r2SCAN+D3(BJ)-ATM run on KTlO2 (space group P63/mmc), on the lattice of KInO2 finished: static dielectric constant κ = 10.3
PBEsol run on orthorhombic strontium carbonate (space group Ama2) finished: ΘD (elastic) = 316.2 K